- α-Al2O3 (space group R-3c), Hf–H defect pair (Hf_{Al}–H_{i}), charge -1, C1 but nearly C3 symmetry: RPBE at r2SCAN's lattice H–Al bond length at the defect 1.690 Å
- zinc-blende AlAs (space group F-43m), O on As's site next to interstitial H, charge 0, Cs symmetry: PBEsol at r2SCAN's lattice (remark: further local modes may be missing) minimum H-Al bond distance at the defect in the 64-site cell with one k-point 1.702 Å, mean O–Al distance over 2 neighbors of the defect O atom in a 64-site cell with one k-point 1.876 Å